DFT results

Q: What does r²SCAN ΔSCF on r²SCAN+rVV10 geometries give for a surface N atom (bonded to H and Al, and to Hf of the adsorbate; accepting an H bond from N; level with the adsorbate-free surface's top heavy atom) beside the adsorbed product of the step N-H* + Hf(NEtMe)4 → N-Hf(NEtMe)3* + HNEtMe on AlN(10-10) with 1 ML of NH2 on Al and 1 ML of H on N (1 ML = one per top-layer atom of that element) (coverage 1.08 per nm²) (remark: its lab check passed, but had no case like this; the product may have lower forms)?
A: The core-level N 1s binding energy (from the vacuum level of the adsorbate-free surface, calibrated to one measured line) is 400.06 eV, the core-level N 1s binding-energy shift (relative to the substrate's own line) is -0.81 eV, the initial-state part of the N 1s shift (relative to the substrate's own line) is -0.90 eV and the final-state (screening) part of the N 1s shift (relative to the substrate's own line) is 0.09 eV.

Task: estimate the PBEsol ΔSCF on r²SCAN+rVV10 geometries result for an N atom (in C9H24HfN3; bonded to 2 C and Hf; accepting an H bond from N) of the adsorbed product of the step N-H* + Hf(NEtMe)4 → N-Hf(NEtMe)3* + HNEtMe on α-cristobalite SiO2(101) with 4.9 NH2 per nm² (coverage 0.61 per nm²) (remark: its lab check passed, but had no case like this; one of several forms of this termination; the surface is metastable, as it has a lower form; the product may have lower forms).
Answer: core-level N 1s binding energy (from the vacuum level of the adsorbate-free surface, calibrated to one measured line) 402.22 eV

Task: estimate the PBEsol ΔSCF on r²SCAN+rVV10 geometries result for an N atom (bonded to 2 C and Hf, and to Ir of the surface; one of 2 alike) of intact adsorbed Hf(NMe2)4 on bare Ir(111) surface (coverage 0.98 per nm²) (remark: its lab check passed, but had no case like this).
Answer: core-level N 1s binding energy (from the Fermi level, calibrated to one measured line) 398.19 eV

Task: estimate the PBEsol ΔSCF on r²SCAN+rVV10 geometries result for an N atom (bonded to 2 C and Ti, and to Ru of the surface; one of 2 alike) of intact adsorbed Ti(NMe2)4 on (2×2)-O/Ru(0001) (0.25 ML, hcp hollow) (coverage 0.99 per nm²) (remark: its lab check passed, but had no case like this).
Answer: core-level N 1s binding energy (from the Fermi level, calibrated to one measured line) 398.22 eV

Q: What does HSE06 ΔSCF on r²SCAN+rVV10 geometries give for a surface N atom (bonded to 2 H and Si, and to Si of the adsorbate; 0.9 Å below the adsorbate-free surface's top heavy atom) beside intact adsorbed SiH2Cl2 on NH2/NH-terminated a-Si3N4 (4.3 NH2 nm⁻², 4.3 NH nm⁻²) (coverage 0.86 per nm²) (remark: its lab check passed, but had no case like this; one small patch, and a learned potential made the glass; the surface is metastable, as it has a lower form)?
A: The core-level N 1s binding energy (from the vacuum level of the adsorbate-free surface, calibrated to one measured line) is 403.34 eV and the core-level N 1s binding-energy shift (relative to the substrate's own line) is 2.26 eV.

Q: What does PBEsol ΔSCF on r²SCAN+rVV10 geometries give for an N atom (in C6H18HfN3; bonded to 2 C and Hf, and to Hf of the surface) of the adsorbed product of the step O-H* + Hf(NMe2)4 → O-Hf(NMe2)3* + HNMe2 on am-HfO2 with a surface OH concentration of 6.7 per nm² (coverage 0.84 per nm²) (remark: its lab check passed, but had no case like this; one small patch, and a learned potential made the glass; the product may have lower forms)?
A: The core-level N 1s binding energy (from the vacuum level of the adsorbate-free surface, calibrated to one measured line) is 402.49 eV.

Task: estimate the PBEsol ΔSCF on r²SCAN+rVV10 geometries result for an N atom (in C4H12NSi; bonded to 2 C and Si) of the adsorbed product of the step Si-H* + SiH2(NEt2)2 → Si-SiH2(NEt2)* + HNEt2 on 2×1-reconstructed Si(100) slab with both atoms of every dimer singly H-terminated (coverage 0.85 per nm²) (remark: its lab check passed, but had no case like this; the product may have lower forms).
Answer: core-level N 1s binding energy (from the vacuum level of the adsorbate-free surface, calibrated to one measured line) 402.94 eV